Calculated properties

Cs2RbTaTe4 (space group I-42m) by r2SCAN+rVV10 → formation energy -1.0 eV per atom
tetragonal VFePt2 (space group P4/mmm) by r2SCAN → formation energy -0.5 eV per atom
orthorhombic C2H7N7 (space group Pnma) by r2SCAN+rVV10 → formation energy -0.1 eV per atom
monoclinic La2PtZnIn (space group P2_1/m) by r2SCAN → formation energy -0.8 eV per atom
orthorhombic Pd2S3 (space group Pmmn) by r2SCAN+rVV10 → formation energy -0.3 eV per atom
orthorhombic Dy4Ni13C4 (space group Cmmm) by r2SCAN → formation energy -0.4 eV per atom
monoclinic Cs3NdHo2Se6 (space group C2/m) by r2SCAN+rVV10 → formation energy -2.0 eV per atom
monoclinic AuOsBr6 (space group C2/m) by r2SCAN+rVV10 → formation energy -0.2 eV per atom